- Ba2AuTe2F2 [P-4m2], I_Te center, substituted fraction x = 1/8: r²SCAN+SOC density of states N(E) averaged over approximately EF ± 0.4 eV 0.343 states/eV per atom